Calculated properties

When Ba2AlTaO6 (P4/mmm) is calculated with GGA-PBEsol (remark: doubtful), the CBM effective mass is 0.41 m₀.